DFT results

compound & symmetry & method & heat of formation [eV/atom] \\
\hline
Ru$_5$MnSc$_4$ & P4/mmm, No. 123 & r2SCAN & -0.45 \\
NpK$_2$Rb$_3$S$_6$ & C2/m, No. 12 & r2SCAN+rVV10 & -1.31 \\
KRbGeS$_3$ & C2/m, No. 12 & r2SCAN+rVV10 & -1.12 \\
ZnPt$_2$Sc$_2$ & P4/mbm, No. 127 & r2SCAN & -1.03 \\
ZnLi$_2$Ge & F$\bar{4}$3m, No. 216 & r2SCAN & -0.36 \\
CrVC & Fdd2, No. 43 & r2SCAN & -0.27 \\
Th3P4-type Th$_3$Sb$_4$ & - & r2SCAN+rVV10 & -1.11 \\
C$_5$H$_4$N$_2$O$_5$Sr & P2$_1$/c, No. 14 & r2SCAN+rVV10 & -0.99 \\